Calculated properties

Compound, Case, Theory, Result
gaseous Ni(CO)2(PMe3), name: dicarbonyl(trimethylphosphine)nickel, ωB97X-D3(BJ), nickel–carbon distance (centre to ligand) 1.785 Å; Ni–P interatomic distance 2.189 Å; C–Ni–C angle 124 deg; minimum bond angle θ(C–Ni–P) 117 deg; max. bond angle C-Ni-P 118 deg
gaseous Ni(CO)3(PEt3), -, PBE0-D3(BJ), d_Ni-C (central atom-ligand bond) 1.779 Å; d_Ni-P (central atom-ligand bond) 2.204 Å; intrinsic atomic orbital charge on the central Ni 0.60 e; Bader partial charge on the Ni centre 0.35 e
gaseous Ni(CO)3(NH3)⁺, "doublet, cation of: amminetricarbonylnickel", ωB97X-D3(BJ), nickel–carbon distance (centre to ligand) 1.965 Å; Ni–N interatomic distance 2.078 Å; smallest carbon–nickel–carbon angle 100 deg; widest angle at nickel between two Ni–C bonds 123 deg; minimum bond angle θ(C–Ni–N) 100 deg; max. bond angle C-Ni-N 138 deg
intermediate of the gas-phase ligand exchange Ni(CH2CHCH2)Cp + AlH3 → NiHCp + AlH2(CH2CHCH2), "in the singlet state, with the new bonds and those yet to be cleaved", ωB97X-D3(BJ), r(Ni–C) of the scissile bond 2.03 Å; MBO(Ni–C) for the bond broken during the reaction 1.12; r(Al–H) of the scissile bond 1.82 Å; MBO(Al–H) for the bond broken during the reaction 0.36; Ni–H distance (bond formed in the reaction) 1.50 Å; Ni-H MBO (bond formed on reaction) 0.63